First-principles data

crystal  symmetry  system  theory  closest iodine–zinc distance, charge state +1 [Å]  off-center displacement of I (charge state +1) [Å]
Zn4SeS3  P-43m  I on S's site, an ordered alloy  DD-RSH-CAM  2.73  0.01